{"compound": "α-cristobalite SiO₂ cut along the (101) plane and hydroxylated to 4.9 Q³ Si–OH groups per nm²", "system": "etch step (*O)2SiF2 + HCOOH(g) → (*O)SiF2(OCHO) + *OH (HCOOH breaking the Si-O back bond; once the site has reacted with 1 HF), 1.63 nm² cell", "method": "RPBE//r2SCAN+rVV10", "remark": "not checked against measurements", "pre-reaction adsorption energy (negative = favorable) [eV]": -0.23, "product energy minus the sum of the isolated reactant energies [eV]": 0.78, "net energy change from non-interacting reactants to product at the preferred site among those tested [eV]": 0.47}
{"compound": "Si(111), with one H on each top Si atom", "system": "etch step (*Si)GeF3 + HCl(g) → *SiH + GeClF3(g) (HCl breaking the last Ge-Si back bond), 1.15 nm² cell", "method": "RPBE//r2SCAN+rVV10", "remark": "not checked against measurements", "pre-reaction adsorption energy (negative = favorable) [eV]": -0.01, "ΔE_rxn with reactants and products at infinite separation [eV]": 0.00, "reaction energy before product desorption (relative to isolated reactants) [eV]": 0.11, "energy required to desorb the volatile reaction product [eV]": -0.11}